DFT results

crystal  space group  theory  V/N [Å³ per atom]
LiAlF$_{4}$  #15  r2SCAN  11.7
Mg$_{2}$MoCo$_{5}$B$_{2}$  #127  r2SCAN  11.0
CaPt$_{2}$Sn$_{2}$  #129  r2SCAN  22.3
Y$_{3}$Rh$_{7}$Pt$_{2}$  #166  r2SCAN  17.3
Cs$_{3}$InS$_{3}$  #12  r2SCAN+rVV10  36.7
Rb$_{12}$KO$_{7}$  #148  r2SCAN+rVV10  29.6
FePdAu2  P4/mmm  r2SCAN  15.6
PbY$_{2}$O$_{4}$  #227  r2SCAN  16.8